Computed values

crystal & space group & system & method & remark & b(¹⁸³W) (hyperfine tensor with A∥ = a + 2b) [MHz] \\
\hline
InGaZnO4 & P2/m & W on In's site next to a vacancy of Zn, Ga and Zn ordered in rows, charge +2, spin 1/2, on the In site with 6 O at a mean 2.19 Å, about C1 symmetry, nucleus: W with 7 O at 1.80 to 2.38 Å, part of the defect, 4.26 Å from the atom with the most spin & HSE06 & transition-metal guests' couplings missed their lab check; not fully relaxed; the isotropic part lacks core polarization; in a test radical the isotropic part was over 25% off the all-electron value & -0.05 \\
4H-silicon carbide & No. 186 & W_Si center, 4H polytype, charge +1, spin 1/2, on the quasi-cubic site of Si, about Cs symmetry, nucleus: W with 4 C at 1.98 to 2.01 Å, part of the defect and with the most spin & r2SCAN on HSE06 geometries & transition-metal guests' couplings missed their lab check; the orbital term is left out, and may be large; the isotropic part lacks core polarization; in a test radical the isotropic part was over 25% off the all-electron value & 20.0 \\